Simulation summary

Compound, Space group, Case, Theory, Remark, Result
Cl solute at an asymmetric Σ75 (3 -4 0)/(2 -11 10) boundary (θ = 52.2°) in BCC Mo, -, "lowest arrangement found, 1.34 solute atoms per nm²", RPBE, not checked against measurements; the solute changed the boundary's structure; a lower structure may exist, segregation energy from its most stable site in bulk Mo (negative if bound) (mean per solute atom) -2.66 eV
organosilicate glass (SiCOH) with one methyl group to three Si (modelled as Si30C10O55H30), -, "one He atom, at one cell's lowest site, centred 2.87 Å from the nearest atom of the undisturbed glass, closest contact He to H 2.88 Å", r2SCAN on r2SCAN+rVV10 geometries, not checked against measurements; the glass is a bond-switching model, "solution energy (from the free gas, negative if bound) 0.00 eV"
hafnium zirconate, Pc, "hydrogen interstitial defect paired with a hafnium monovacancy (H_i–V_Hf), polar orthorhombic phase, Hf and Zr in alternate (001) planes, charge -3, atom: O with 2 Zr at 2.04 to 2.16 Å and 1 Hf at 2.07 Å, 2.4 Å from the defect", PBEsol ΔSCF on r2SCAN geometries, such values missed their lab check, core-level O 1s binding-energy shift (relative to the same site in the perfect crystal) -1.12 eV; core-level O 1s binding-energy shift (relative to the mean over O's sites in the perfect crystal) -0.89 eV
"HfO2(-111) (monoclinic, fluorinated surface, 18.3 F/nm²)", -, "reaction Hf* + F* + Hhfac(g) → Hf(hfac)* + HF(g) at a top Hf atom (originally bonded to already come out onto the surface, 6.3 Å from its site, and has 6 F), in a rebuilt form of the surface, 1.31 nm² cell", HSE06-D3(BJ)//r2SCAN+rVV10, "not checked against measurements; the surface has many rebuilt forms, and lower ones may exist; the surface is metastable, as it has a lower form", reaction energy of the ligand's uptake -0.32 eV
product adduct in the gas-phase ligand-exchange reaction of TiF4 with AlI3 to give TiF3I and AlFI2, -, singlet, ωB97X-D3(BJ), -, Ti-F distance (bond that the reaction breaks) 2.02 Å; Ti-F Mayer bond order (bond that the reaction breaks) 0.39; Al-I distance (bond that the reaction breaks) 4.29 Å; Al-I Mayer bond order (bond that the reaction breaks) 0.00; Ti-I distance (bond that the reaction forms) 2.49 Å; Ti-I Mayer bond order (bond that the reaction forms) 1.36
oxygen vacancy in a metal-insulator-metal structure with amorphous Al2O3 and W(110) electrodes, -, "8.4 Å from the electrode's outer plane at interface 2, in the amorphous Al2O3, at a site bonded to 3 Al, 8.8×10¹³ per cm²", r2SCAN meta-GGA, one site in one model; another charge is nearly as low, "charge state at the electrode's Fermi level 0.00 e; shortest distance across the vacancy, Al-Al 2.75 Å"
amorphous InGaZnO4 with 6.9 OH per nm², -, "reaction O-SnBr3* + H2O → O-SnBr2(OH)* + HBr (co-reactant's ligand exchange; following O-H* + SnBr4 → O-SnBr3* + HBr; the grafted Sn is bonded to two O of the surface), 1.16 nm² cell", RPBE//r2SCAN+rVV10, not checked against measurements; one patch of a glass that a learned potential made, "adsorption energy before reaction (negative if bound) -0.25 eV; reaction energy (from the separated reactants to the separated products) 1.32 eV; reaction energy (from the separated reactants to the separated products, at the best site found) 0.57 eV; reaction energy (from the separated reactants to the adsorbed products, before desorption) 1.33 eV; desorption energy of the gaseous product -0.01 eV"
the gas-phase reaction Al(CH3CH(CH3)O)(C2H5)2 → Al(CH3CH(CH3)O)(C2H5)(CH2) + CH3, -, -, r2SCAN+rVV10//PBE0-D3(BJ), not checked against measurements, reaction enthalpy at 298 K 312.4 kJ/mol
gaseous NbCl4F in the saturated vapor over solid Nb4Cl16F4, -, "molecular crystal, space group P-1, 1 formula unit per primitive cell", PBE0-D4//rev-vdW-DF2, the same calculation in rev-vdW-DF2 missed its lab check on differences between like compounds; melting and decomposition are ignored, mole fraction (at the temperature where the vapor pressure is 1 Torr) 1
amorphous In-Ga-Zn-O (In:Ga:Zn = 5:1:3), -, "In atom (bonded to 5 O at 2.07 to 2.17 Å) (the higher in coupling of 2 such), defect-free, quenched sample 4", r2SCAN with semicore states, "such values missed their lab check, which had only other elements; a learned potential made the glass", quadrupole coupling C_Q of ¹¹⁵In 293 MHz
near-interface Si dangling bond with three O back-bonds at SiO2/Si(001), -, 3.1 Å into the amorphous SiO2 from interface 1, HSE06 hybrid DFT, one site in one model, "net spin moment (charge state +1) 0.00 μB; length of the Si atom's shortest bond, to O (charge state +1) 1.574 Å; intrinsic atomic orbital (IAO) charge of the Si atom (charge state +1) 1.84 e"
subsurface interstitial H under the Ru/Si-terminated CsCl-type RuSi(110) surface, -, "1.4 H atoms/nm², most stable site up to 2.15 Å deep", rev-vdW-DF2, -, height of H above the clean surface's top atoms -0.49 Å; distance from H to the nearest Ru 1.84 Å; distance from H to the nearest Si 1.96 Å; Bader charge of H -0.27 e
"Si(100)-(2×1), with one H on each dimer atom", -, "band of the umbrella of CH3 bonded to N (4 modes per cell) at the reacting site after the step Si-H* + HfCp(NMe2)3 → Si-Hf(C5H5)(NMe2)2* + HNMe2, 1.2 nm² cell", rev-vdW-DF2, not checked against measurements; the product may have lower forms, "infrared intensity (per cell, field normal to the surface) 1.8 km/mol"
tetragonal (P42/nmc) ZrO2 with Sc on 6.25% of the cation sites and compensating vacancies on 1.56% of the O sites, -, "clamped to the polar phase's (001) plane at +1% biaxial strain, in its own lowest orientation, one quasi-random Zr30Sc2O63 cell", HSE06 on r2SCAN+rVV10 geometries, not checked against measurements, computed band gap (counting any defect levels) 5.42 eV
3C-carborundum, -, "silver on the carbon site (AgC), charge +3, no free-carrier scattering, 1e20 defects/cm³", PBEsol (partly with r2SCAN force constants) + T-matrix and Boltzmann transport, "the same calculation in r2SCAN missed its lab check on dopants that give free carriers; the defect's scattering is probably a little low; from a small supercell, whose images affect the defect strongly", reduction of the lattice thermal conductivity at 300 K 64 %; added thermal resistivity at 300 K 3.7 m K/kW
(501)[010] symmetric tilt grain boundary in θ-CuAl2, -, -, r2SCAN meta-GGA, not checked against measurements, work of separation 2.44 J/m²